Formula  Symmetry  Case  Functional  Result
Cr2MnP3  P-3m1  on the lattice of Cr2MnAs3  SCAN  density of states within about 0.4 eV of the Fermi level 0.442 states/eV per atom; spin polarisation near the Fermi level 28.49 %; largest spin moment on one atom 3.432 μB
Al3B5N8  P3m1  -  DFT-LDA  density of states within about 0.4 eV of the Fermi level 0.172 states/eV per atom
ZrGeSi2Se8  I-4  -  GGA-PBEsol  density of states within about 0.4 eV of the Fermi level 0.408 states/eV per atom
Ta3SnS6  P6_3/mcm  -  PW91  density of states within about 0.4 eV of the Fermi level 0.269 states/eV per atom
SrScCu10  P6/mmm  +1.5% uniaxial strain along [0001]  GGA-PBE  density of states within about 0.4 eV of the Fermi level 0.498 states/eV per atom; energy relative to the unstrained cell 1.561 meV/atom; uniaxial stress, positive in tension 1.968 GPa
GeGa2Sb2Te7  P3m1  -  DFT-LDA  density of states within about 0.4 eV of the Fermi level 0.381 states/eV per atom
ZrMo5N6  C2/m  +2% biaxial strain in the (010) plane  GGA-PBEsol  density of states within about 0.4 eV of the Fermi level 0.419 states/eV per atom; energy relative to the unstrained cell 17.75 meV/atom; mean in-plane stress, positive in tension 13.84 GPa
AgBi2  P2_1/c  on the lattice of AgSb2  GGA-PBEsol  density of states within about 0.4 eV of the Fermi level 0.433 states/eV per atom